First-principles data

| Compound | Space group | Method | Result |
|---|---|---|---|
| monoclinic sodium plumbate | C2/m, No. 12 | HSE06 | computed band gap 2.58 eV |
| cubic Rb2AgIrBr6 | Fm-3m, No. 225 | derived from HSE06 under pressure (with r2SCAN+rVV10's cells and pressures) | absolute value of the hydrostatic deformation potential of the HSE06 band gap 0.08 eV |
| CuZn(OH)3Cl | P21/m | PBEsol | maximum hopping amplitude t_max of the frontier d bands 0.092 eV; frontier d-level spread 0.00 eV; frontier d bandwidth Wd 0.69 eV; number of dimensions spanned by the strong hopping paths 1 |
| rhombohedral PbGeF6 | R-3m, No. 166 | r2SCANh | mean atomic volume 12.7 Å3/atom |
| rhombohedral RbZn2(BO3)Cl2 | R32, No. 155 | HSE06 | computed lowest direct bandgap 6.00 eV |
| tetragonal ordered NiSe0.5S0.5 | P-4m2, No. 115 | r2SCAN | enthalpy of formation -0.33 eV/atom |
| zircon scandium vanadate | - | DD-r2SCANH | lowest direct band-to-band transition energy minus band gap in DD-r2SCANH 0.00 eV |
| monoclinic RbLiSiP2 | P2_1/c, No. 14 | r2SCAN+rVV10 | ρ 2.72 g/cc; energy above the lowest-energy combination of other phases 49 meV/atom; energy of cohesion 3.49 eV/atom |